r2SCAN+rVV10 predicts that RaLiI<sub>3</sub> [Pm-3m, no. 221] has an average volume per atom of 35.9 A^3/atom.

r2SCAN+rVV10 predicts that CrMnRbTe<sub>3</sub> [P3m1, no. 156] has an average volume per atom of 28.8 A^3/atom.